Formula  Symmetry  Method  Electron band mass [m0]
PrNHCl  P63mc  r2SCAN  1.00
Pa1 S8 Tl3 Y3  R-3m, No. 166  r2SCAN+rVV10  1.90
Na4 O4 Pu1  C2/m, No. 12  r2SCAN  0.96
H6 Mg1 Rb2 Sr1  Fm-3m, No. 225  r2SCAN  0.51
C15H8Cl5NO  P-1, No. 2  r2SCAN+rVV10  6.00
Ba1 Cl2 O6 Se2 Zn2  R-3m, No. 166  r2SCAN  1.70
Br5 Cs2 Cu1  I4mm, No. 107  r2SCAN+rVV10  5.00
Ag1 Br2 Li1  P-4m2, No. 115  r2SCAN+rVV10  0.34
Li3 Mg2 O6 U1  C2/m, No. 12  r2SCAN+U  12.00
C28H22Cl2CuN6O2S2  P-1, No. 2  r2SCAN+rVV10  15.00
C13H14O3  P-1, No. 2  r2SCAN+rVV10  3.90
Ge2 Pd1 Pt1 Ti2  Pm, No. 6  r2SCAN  1.70
BaTeO3  P21  r2SCAN  3.90
chopinite Mg3(PO4)2  P21/c  r2SCAN  0.46
Hg1 S1 Se1 Zn1  R3m, No. 160  r2SCAN+rVV10  0.08
Ba(BF4)2  R-3m  r2SCAN  0.61
Ca5 Ga2 P6  Pbam, No. 55  r2SCAN  0.39
Ba6Te5S  C2/m  r2SCAN+rVV10  0.40
Cs1 K1 O1 Se2 Si1  P-1, No. 2  r2SCAN+rVV10  0.37
Cr1 H8 La1 Mg2  P-3m1, No. 164  r2SCAN  1.40
Al4 O8 Si1  C2/m, No. 12  r2SCAN  0.42
Li4 O6 Tc1 Ti1  C2, No. 5  r2SCAN  3.90
Cs2 F6 Ge1  Fm-3m, No. 225  r2SCAN  0.61
Li7 Se6 U1  R3, No. 146  r2SCAN  13.00